DFT results

| crystal | system | theory | remark | result |
|---|---|---|---|---|
| amorphous SiO2 with 4.1 Si-CH3 per nm² | recoil ejection of O from the surface, O sitting 1.86 Å below the top atom, 2-fold coordinated to substrate Si, one run after a 10.5 eV kick straight out along the normal, lateral cell area 1.45 nm², 0 K | r2SCAN molecular dynamics | a learned potential made the glass | restoring force F acting on the recoiling O atom at 86.98 fs 0.03 eV/Å; restoring force F acting on the recoiling O atom at 107.98 fs 0.04 eV/Å; restoring force F acting on the recoiling O atom at 127.48 fs 0.01 eV/Å |
| Pbcn ZrO₂ (110) slab in vacuum (3 cation layers) | Miller indices referred to a 5.0 × 5.6 × 5.2 Å cell, clean surface | one-shot HSE06 on r2SCAN+rVV10 orbitals and geometries | not checked against measurements; the Pbcn crystal isn't quite a minimum; it may have no barrier to the lower form; only metastable; the k-mesh can miss a band edge | IP (average of both sides) 7.08 eV; mean of the top- and bottom-surface EAs 1.67 eV; calculated band-gap energy (counting any surface states) 5.41 eV |
| amorphous In-Ga-Zn oxide (In:Ga:Zn = 2:1:1) | Zn atom (bonded to 4 O; 3.96 Å from the defect) at an O vacancy (charge +2; the missing O was bonded to 4 In; nearest metals In at 2.1 Å, In at 2.2 Å, In at 2.6 Å, In at 2.9 Å and In at 3.5 Å) | LAK on r2SCAN geometries | such values missed their lab check; a learned potential made the glass; the sign means little, as η is near 1 | QCC C_Q for Zn-67 -16.4 MHz |
| amorphous In-Ga-Zn-O (In:Ga:Zn = 5:1:6) | Zn atom (neighbours O at 1.97, 2.00, 2.09 and 2.19 Å; H at 1.82 Å; nearest metal In at 3.02 Å; 1.82 Å from the defect) at an O vacancy holding two H (charge 0; as two H on metals; the missing O was bonded to 1 In and 3 Zn; nearest metals Zn at 1.9 Å, Zn at 1.9 Å, In at 2.1 Å, Zn at 2.2 Å and In at 3.6 Å) | r2SCAN | not checked against measurements; a learned potential made the glass; with the core hole its sign may differ | initial-state ΔBE(Zn 1s) vs. the Zn mean in the defect-free film 0.09 eV; change in the atom's initial-state Zn 1s binding energy on introducing the defect 0.39 eV |
| glassy InGaZnO₄ | O atom (bonded to 2 In, 1 Ga and 1 Zn; 3.93 Å from the defect) at interstitial H (charge -1; as a hydroxyl; nearest metals Ga at 2.4 Å, Ga at 2.4 Å, Zn at 2.6 Å, Zn at 3.1 Å and Zn at 3.1 Å) | r2SCAN | not checked against measurements; a learned potential made the glass; metals trap two of the electrons, and in HSE06 such forms are almost never as stable as charge +1; includes a lasting rearrangement of the glass; without the cell's charged background, about 0.2 eV higher per unit of positive charge; with the core hole its sign may differ | initial-state ΔBE(O 1s) vs. the O mean in the defect-free film 0.10 eV; change in the atom's initial-state O 1s binding energy on introducing the defect -0.06 eV |
| hcp Ru(0001) / 7.3 Cl atoms per nm² / CsCl-type NiAl(110) junction | bottom-to-top order, commensurate at 13:7 surface unit cells, ≤1.1% strain, close-packed directions aligned | RPBE | the same calculation in r2SCAN missed its lab check; an idealized interface; the parted faces rebuild; a lower structure may exist | minimum work of separation 0.51 J/m² |
| first transition state in the aqueous cleavage of the Si-O bond of Si(OSiH3)2(CH3)-OSiH3 (a cluster model of a low-k organosilicate) by water (helped by H3PO4) | 3 further explicit waters, etchant at 1 mol/L, associative path; at this point: Si-O forms and 2 H transfers | B3LYP-D4/C-PCM | - | silicon–oxygen separation along the bond to the leaving group 1.874 Å; magnitude of the imaginary vibrational frequency 541 cm-1; incipient Si–O bond length 1.905 Å; entering group–reaction centre–leaving group angle 176 degrees |
| wurtzite-type Al₀.₆₇Sc₀.₃₃N with yttrium substituted on 8.33% of the cation sites | biaxially strained (+1%) (0001) film, single Al₂₈Sc₁₆Y₄N₄₈ SQS, coherent polarization reversal through the layered hexagonal phase | LDA | not checked against measurements | polarization switching barrier 119.7 meV per formula unit; energy offset of the reversed-polarization state from the starting state, without dopant migration 3.8 meV per formula unit |
| 2D NbOCl₂ (monolayer, NbOI₂ prototype) | at +2% strain along the metal-oxygen chain axis with the other axis held, relaxed from a polar start | LDA | not checked against measurements | 2D stress along the metal-oxygen chain axis (positive if tensile) 2.26 N/m; 2D stress along the halogen-bridged axis (positive if tensile) 0.14 N/m |
| the aqueous oxidation of the Ga-As bond of Ga(OH)2(H2O)-AsH2 (a cluster model of GaAs) by H2O2 | 3 further explicit waters, etchant at 1 mol/L, multistep oxidation | PBE0-D3(BJ)/SMD//B3LYP-D4 | this method missed its lab check; B3LYP-D4 and ωB97M-V disagree, so the saddle may be misplaced; the metal has fewer neighbors than in many solids, so may react far more easily than its film; the metal may hold too few waters; ωB97M-V's barriers on metals are below measured ones | Gibbs energy of activation at 25 °C taken as the largest increase from the reactants or any preceding minimum 96.3 kJ mol⁻¹; per-bond log10 TST rate (rate in s⁻¹) for 1 M etchant at T = 25 °C -4.1 |
| amorphous InGaO_x (In/Ga = 3/1) | In atom (with a share of the trapped electrons; neighbours O at 2.08, 2.22, 2.26 and 2.29 Å; nearest metal In at 2.88 Å; 1.91 Å from the defect) at an O vacancy (charge 0; the missing O was bonded to 3 In and 1 Ga; nearest metals In at 1.9 Å, In at 2.2 Å, In at 2.5 Å, Ga at 3.1 Å and Ga at 3.5 Å) | r2SCAN | such values missed their lab check, which had only other elements; a learned potential made the glass; it may ionize in a larger cell; includes a lasting rearrangement of the glass; the sign means little, as η is near 1 | ¹¹⁵In nuclear quadrupole coupling constant (C_Q) -220 MHz; electric field gradient asymmetry parameter 0.85 |
| gaseous GeH(SMe2) | name: (dimethyl sulfide)hydridogermanium | ωB97M-V//ωB97X-D3(BJ) | not checked against measurements | AEA to a weakly bound anionic complex of fragments 0.48 eV |
| bare TiN(100) slab | reaction [C2H5O]* + Mo(NtBu)2(NMe2)2 → NMe2* + [C2H5O]Mo(NtBu)2(NMe2) (Mo(NtBu)2(NMe2)2 = bis(tert-butylimido)bis(dimethylamido)molybdenum) at a full inhibitor layer of ethanol (bound by EtOH → C2H5O* + ½ H2; 6.7 per nm²), 1.78 nm² periodic slab, gas held at 10 Pa | transition-state theory on rev-vdW-DF2//r2SCAN+rVV10 | not checked against measurements; from a constrained structure, not a true saddle; with estimated vibrations | log10 k_fwd (k_fwd in s⁻¹, adsorbed reactant) at 250 °C -40.5 |
| O₂/Ni(111) adsorption system | - | detailed balance with unit sticking on r2SCAN+rVV10//rev-vdW-DF2 | the same calculation in rev-vdW-DF2 missed its lab check on binding energies | log10 of the thermal desorption rate constant k_des in s⁻¹ at 200 °C -2.5; log10 of the thermal desorption rate constant k_des in s⁻¹ at 300 °C 0.8; log10 of the thermal desorption rate constant k_des in s⁻¹ at 400 °C 3.1 |
| the gas-phase dissociative electron attachment e⁻ + GaMe3(SMe2) → GaMe2(SMe2) + CH3⁻ | - | r2SCAN-D4//ωB97X-D3(BJ) | not checked against measurements | thermodynamic threshold energy at 0 K 3.11 eV |
| hydrogenated amorphous silicon carbide (a-SiC:H, 42 at.% H, Si₄₀C₄₄H₆₀ cell) | reaction Si-CH3 + H2O → Si-OH + CH4 of one molecule with one Si-CH3 bond, for a single Si–C bond of 1.88 Å chosen as representative, the attacked Si having 1 H and 3 C nearest neighbours and the leaving C having 3 H and 1 Si, at 109°, 111° and 115° to the bond | PBE0-D3(BJ) on r2SCAN+rVV10 geometries | the same calculation in r2SCAN+rVV10 missed its lab check on reaction energies; the glass is a bond-switching model | E_products − E_reactants (free molecule and empty glass as reactants, byproduct removed to the gas phase) -1.14 eV |